Simulation summary

monoclinic Cs4H4TeS3 (Cm, no. 8)
functional: r2SCAN
calculated band gap: 1.52 eV

tetragonal intermetallic TaNi (P4/nmm, no. 129)
functional: WC
density of states within about 0.2 eV of the Fermi level: 0.549 states/eV per atom
mean Fermi velocity: 4.317 10⁵ m/s

rhombohedral Ta2MoN3 (tantalum molybdenum nitride) (R32, no. 155)
functional: PET-MAD-S 1.6 (machine-learned potential)
lowest optical phonon at the zone centre (negative if imaginary): 185.0 cm⁻¹

tetragonal Mg2In2BrCl5 (I4/mmm, no. 139)
functional: PBEsol
transverse speed of sound in a polycrystal: 2.322 km/s
elastic Debye temperature: 264.5 K

TaNi3 (Fmmm)
functional: PET-OMAD-S (machine-learned potential)
shear modulus (Hill average): 106.9 GPa
Young's modulus (Hill average): 276.8 GPa
elastic constant C11: 325.9 GPa
elastic constant C12: 191.4 GPa
elastic constant C13: 162.8 GPa
elastic constant C33: 335.6 GPa

hexagonal RbY2InS4 (rubidium yttrium indium sulfide) (P-6m2, no. 187)
functional: HSE06
calculated band gap: 2.37 eV

MgBe2ZnSeS3 (Cm)
functional: PBEsol
calculated band gap: 2.46 eV

monoclinic BiSbGeO5 (Cm, no. 8)
functional: EV93
mean electronic relative permittivity: 4.769
long-wavelength refractive index (mean over directions): 2.184

rhombohedral HgZn4SSe4 (R3m, no. 160)
functional: MACE-MPA-0 (machine-learned potential)
remark: without LO-TO splitting
highest zone-center phonon: 295 cm⁻¹

trigonal SiC (P3m1, no. 156)
functional: non-SCC DFTB (tight binding)
lowest optical phonon at the zone centre (negative if imaginary): 172.8 cm⁻¹

monoclinic InGa3As2SbP (Pm, no. 6)
functional: r2SCAN
volume: 25.1 Å³ per atom

rhombohedral SrPtSi2 (strontium platinum silicide) (R-3m, no. 166)
functional: BEEF-vdW
density of states within about 0.2 eV of the Fermi level: 0.301 states/eV per atom
mean Fermi velocity: 6.830 10⁵ m/s